Calculated properties

According to r2SCAN ΔSCF on r2SCAN+rVV10 geometries, an O atom (in C4H12NO3Si; bonded to O and C; accepting an H bond from O) of the adsorbed product of the step O-SiH2(NEt2)* + O3 → O-SiH2(NEtCHMe-OOOH)* (earlier: SiH2(NEt2)2 binds at O-H and loses NEt2 as HNEt2) on α-cristobalite SiO2(101) with 4.9 single silanols per nm² (coverage 0.61 per nm²) (remark: not checked against measurements; the product may have lower forms) has an initial-state part of the O 1s shift (relative to O bonded to O in gaseous O3) of -0.73 eV.

At the PBEsol ΔSCF on HSE06+D3(BJ) geometries level, an O atom (bonded to 1 H at 0.97 Å and 2 Hf at 2.10 to 2.17 Å; bonded to the added H; 1.1 Å into the amorphous HfO2 from the interface) at Cl on S's site with added H (charge +1; spin moment 1 μB; 0.6 Å into the monolayer MoS2 from the interface) in a stack of monolayer MoS$_2$ capped with amorphous HfO$_2$ (remark: atoms' shifts narrowly missed their lab check; one small model of the interface) shows an initial-state part of the O 1s shift (relative to the same atom without the defect) of 1.68 eV and a final-state (screening) part of the O 1s shift (relative to the same atom without the defect) of 0.73 eV.

According to r2SCAN ΔSCF on r2SCAN+rVV10 geometries, an O atom (bonded to 2 O) of intact adsorbed O3 on bare β-Si3N4(10-10) (coverage 0.76 per nm²) (remark: not checked against measurements; a bond of the surface opens) has an initial-state part of the O 1s shift (relative to O bonded to 2 O in gaseous O3) of -3.96 eV.

At the r2SCAN ΔSCF on r2SCAN+rVV10 geometries level, an O atom (in C11H10Co2O5; bonded to C; one of 3 alike) of the adsorbed product of the step CCTBA → CO* + C11H10Co2O5* (CCTBA dissociates at its Co-C bond) on bare monoclinic HfO2(-111) (coverage 0.76 per nm²) (remark: not checked against measurements; the product may have lower forms) shows an initial-state part of the O 1s shift (relative to O bonded to C in gaseous CCTBA) of 0.26 eV.

At the r2SCAN ΔSCF on r2SCAN+rVV10 geometries level, an O atom (bonded to O, and to N of the surface) of intact adsorbed O2 on clean GaN(10$\bar{1}$0) (adsorbed at a surface density of 1.01 × 10¹⁴ per cm²) (remark: not checked against measurements) shows an initial-state part of the O 1s shift (relative to O bonded to 2 H in gaseous H2O) of 1.95 eV.

At the r2SCAN ΔSCF on r2SCAN+rVV10 geometries level, a surface O atom (bonded to 2 H and 2 La; donating an H bond to F, donating an H bond to O; 0.2 Å above the adsorbate-free surface's top heavy atom) beside intact adsorbed MoF6 on (0001) face of hexagonal-phase La$_2$O$_3$ after hydroxylation, with OH at an areal density of 10.0 nm⁻² (adsorbed at a surface density of 0.83 × 10¹⁴ per cm²) (remark: its lab check passed, but had no case like this; one of several forms of this termination; the surface is metastable, as it has a lower form; the substrate's O line converged slowly; a bond of the surface opens) shows an initial-state part of the O 1s shift (relative to the substrate's own line) of 2.34 eV.

According to r2SCAN ΔSCF on r2SCAN+rVV10 geometries, an O atom (in CH3AlClO3; bonded to C and O; accepting an H bond from O) of the adsorbed product of the step O-AlMeCl* + O3 → O-AlCl(OOOMe)* (earlier: AlMe2Cl monomer binds at O-H and loses Me as CH4) on hydroxylated α-Al$_2$O$_3$(0001) (15.3 bridging OH/nm²) (adsorbed at a surface density of 0.73 × 10¹⁴ per cm²) (remark: not checked against measurements; the product may have lower forms) has an initial-state part of the O 1s shift (relative to O bonded to O in gaseous O3) of -2.31 eV.

At the PBEsol ΔSCF on HSE06 geometries level, an O atom (bonded to 1 C at 1.44 Å and 1 Si at 1.62 Å with an angle of 122°; 2.6 Å from the defect's centre; 1.0 Å into the amorphous SiO2 from the interface) at a Si dangling bond (backed by three C) (charge 0; spin moment 1 μB; 0.4 Å into the 4H-SiC from the interface) in a stack of SiO$_2$/4H-SiC(1$\bar{1}$00) interface (remark: atoms' shifts narrowly missed their lab check; one small model of the interface) shows an initial-state part of the O 1s shift (relative to the same atom without the defect) of -0.01 eV and a final-state (screening) part of the O 1s shift (relative to the same atom without the defect) of -0.13 eV.

At the r2SCAN ΔSCF on r2SCAN+rVV10 geometries level, an O atom (in C12H10Co2O6; bonded to C; 4.1 Å above the adsorbate-free surface's top heavy atom) of reacted dicobalt hexacarbonyl tert-butylacetylene (rearranged) on clean AlN(10$\bar{1}$0) (adsorbed at a surface density of 0.59 × 10¹⁴ per cm²) (remark: not checked against measurements; other products may be lower) shows an initial-state part of the O 1s shift (relative to O bonded to C in gaseous CCTBA) of 0.38 eV.

At the PBEsol ΔSCF on HSE06 geometries level, an O atom (bonded to 2 Si at 1.62 to 1.66 Å with an angle of 142°; 3.3 Å from the defect's centre; 0.9 Å into the amorphous SiO2 from the interface) at a Si dangling bond (backed by three Si, a centre of the Pb family) (charge 0; spin moment 1 μB; 0.8 Å into the Si0.75Ge0.25 from the interface) in a stack of film of SiO$_2$ on (110) Si$_{0.75}$Ge$_{0.25}$ fully strained to Si (remark: atoms' shifts narrowly missed their lab check; one small model of the interface) shows an initial-state part of the O 1s shift (relative to the same atom without the defect) of 0.00 eV and a final-state (screening) part of the O 1s shift (relative to the same atom without the defect) of -0.02 eV.